DFT results

According to HSE, MnP-type PdGe (1 1 0) in Pnma (7.6 Å thick layer) has a vacuum work function of 4.5 eV.
At the r2SCAN+SOC level, the (010) surface of UReB4 in Cmmm (4.6 Å film) shows a vacuum work function of 3.3 eV.